Calculated properties

additional N atom in a-TaN, averaged over the simulated samples; r²SCAN (remark: not checked against measurements; the glass itself settled at a site, which makes this unsure; a most stable site has a host atom moved to another place, and a lower one may have been missed; exchange with the host's own atoms wasn't searched, and may be easier; a learned potential made the glass); zero-point correction to the activation energy of diffusion: -0.03 eV